PET-MAD-S 1.6 (machine-learned potential) run on CsAc2F7 (space group Cmmm) (remark: without LO-TO splitting) finished: highest-frequency Γ mode without LO–TO splitting = 438 cm^-1
PBEsol run on MoCo2Ni (space group I-4m2, tetragonal) (remark: without LO-TO splitting) finished: highest-frequency Γ mode without LO–TO splitting = 251 cm^-1
PET-MAD-S 1.6+D3(BJ) (machine-learned potential) run on ZrSe2I2 (space group C2/m, monoclinic) (remark: without LO-TO splitting) finished: highest-frequency Γ mode without LO–TO splitting = 317 cm^-1
PET-OMAD-S (machine-learned potential) run on Pd8Ag (space group I4/mmm, tetragonal) (remark: without LO-TO splitting) finished: highest-frequency Γ mode without LO–TO splitting = 199 cm^-1
EAM (force field) run on NiAg2Al4 (space group I4mm) (remark: without LO-TO splitting) finished: highest-frequency Γ mode without LO–TO splitting = 275 cm^-1
PBEsol run on Sb2Te3 (space group Fdd2) (remark: without LO-TO splitting) finished: highest-frequency Γ mode without LO–TO splitting = 160 cm^-1; vs experimental value: Sb2Te3 (rhombohedral): highest zone-centre phonon 165 cm⁻¹ (A1g mode)
PET-OMAD-S (machine-learned potential) run on Zn3SSeTe (space group Imm2, orthorhombic) (remark: without LO-TO splitting) finished: highest-frequency Γ mode without LO–TO splitting = 277 cm^-1
r²SCAN run on Co8Ga (space group I4/mmm, tetragonal) (remark: without LO-TO splitting) finished: highest-frequency Γ mode without LO–TO splitting = 276 cm^-1